DFT-r2SCAN predicts that potassium metaarsenite (Pbcm) has an As–O nearest-neighbor distance of 1.69 Å and a K–O nearest-neighbor distance of 2.64 Å.

r2SCAN+rVV10 gives Bi$_2$F$_{12}$Mg (P-1) a Bi–F nearest-neighbor distance of 1.96 Å and a Mg–F nearest-neighbor distance of 1.99 Å.

DFT-r2SCAN gives ordered Hf$_{0.75}$Ti$_{0.25}$O$_2$ (I-42m) a Ti–O nearest-neighbor distance of 1.85 Å and a Hf–O nearest-neighbor distance of 2.04 Å.

r2SCAN+rVV10 gives CuGeInSe$_4$ (I-4) a Ge–Se nearest-neighbor distance of 2.38 Å, a Cu–Se nearest-neighbor distance of 2.40 Å and an In–Se nearest-neighbor distance of 2.60 Å.

DFT-r2SCAN gives As$_2$KRh$_2$ (I4/mmm) a Rh–As nearest-neighbor distance of 2.43 Å and a K–As nearest-neighbor distance of 3.45 Å.

DFT-r2SCAN gives half-Heusler PtSnZr a Pt–Sn nearest-neighbor distance of 2.76 Å and a Zr–Pt nearest-neighbor distance of 2.76 Å.

DFT-r2SCAN gives CuF$_5$Sr (C2/c) a Cu–F nearest-neighbor distance of 1.84 Å and a Sr–F nearest-neighbor distance of 2.37 Å.

DFT-r2SCAN predicts that HfN$_4$Y$_3$ (Cmmm) has a Hf–N nearest-neighbor distance of 2.29 Å and an Y–N nearest-neighbor distance of 2.39 Å.

DFT-r2SCAN gives Al$_2$Ca$_4$O$_{11}$Si$_2$ (C2) a Si–O nearest-neighbor distance of 1.58 Å, an Al–O nearest-neighbor distance of 1.84 Å and a Ca–O nearest-neighbor distance of 2.25 Å.

DFT-r2SCAN predicts that ClGdMoO$_4$ (C2/m) has a Mo–O nearest-neighbor distance of 1.74 Å, a Gd–O nearest-neighbor distance of 2.33 Å and a Gd–Cl nearest-neighbor distance of 2.74 Å.

r2SCAN+rVV10 predicts that Br$_2$CdCl$_2$Cs$_2$ (I4/mmm) has a Cd–Cl nearest-neighbor distance of 2.64 Å, a Cd–Br nearest-neighbor distance of 2.73 Å and a Cs–Cl nearest-neighbor distance of 3.56 Å.

DFT-r2SCAN gives CoPTe (Pmn2$_1$) a Co–P nearest-neighbor distance of 2.28 Å and a Co–Te nearest-neighbor distance of 2.50 Å.

DFT-r2SCAN predicts that Ca$_2$CdP$_2$ (Cmc2$_1$) has a Cd–P nearest-neighbor distance of 2.57 Å and a Ca–P nearest-neighbor distance of 2.86 Å.

DFT-r2SCAN gives CaAlSiN3 (P21) a Si–N nearest-neighbor distance of 1.73 Å, an Al–N nearest-neighbor distance of 1.86 Å and a Ca–N nearest-neighbor distance of 2.41 Å.

r2SCAN+rVV10 predicts that As$_2$STe$_2$ (R-3m) has an As–S nearest-neighbor distance of 2.74 Å and an As–Te nearest-neighbor distance of 2.78 Å.

DFT-r2SCAN gives F$_5$GaSr (C2/c) a Ga–F nearest-neighbor distance of 1.83 Å and a Sr–F nearest-neighbor distance of 2.38 Å.